## Ag2CdGeTe4 (I-42m)
DFT (LDA) results
volume: 30.4 Å³/atom

## AgInP2Se5S (P1)
rVV10 results
remark: without LO-TO splitting
top optical phonon: 499 cm-1

## Cs2SrCaI2Br4 (I4/mmm)
DFT-HSE06 results
density: 3.675 g/cm³
mean distance to the nearest neighbour: 3.184 Å
lattice constant a: 8.279 Å
lattice constant c: 12.75 Å
mean distance from the Ca site to its 6 nearest neighbours: 2.951 Å

## NbIrCo (P6_3/mmc)
optB86b-vdW results
density of states within about 0.2 eV of the Fermi level: 0.815 states/eV per atom

## KS (Immm)
DFT-PBEsol results
remark: doubtful: it relaxed to a cell whose proportions differ from the given one's by over 8%
lowest optical phonon at the zone centre (negative if imaginary): 96.95 cm⁻¹
mean electronic relative permittivity: 2.970
long-wavelength refractive index (mean over directions): 1.723

## InGa3P3As (Amm2), uniaxial strain ∥ [001]: +1%, transverse dimensions constant
DFT-HSE06 results
remark: without LO-TO splitting
top optical phonon: 361 cm-1

## LaSc2Ni (P4/mmm)
DFT-PBEsol results
lowest optical phonon at the zone centre (negative if imaginary): 81.19 cm⁻¹

## ferroelectric LiTaO3 (R3c), +1.5% uniaxial strain along [0001]
MS1 results
energy relative to the unstrained cell: 1.569 meV/atom
uniaxial stress, positive in tension: 3.447 GPa

## Mg2CdHgS2Se2 (Pmm2), -1.5% (010) biaxial strain
DD-r2SCANH+SOC results
calculated smallest direct gap: 2.478 eV

## InAl3Bi4 (Cm)
GAM results
volume: 37.1 Å³/atom

## GeSbTe3 (P2_1/m), pressure: 0.5 GPa
DFT (LDA) results
remark: doubtful
density of states within about 0.2 eV of the Fermi level: 0.566 states/eV per atom

## Ti4C2AsP (P-6m2)
r2SCAN-L results
energy of formation: -1.04 eV/atom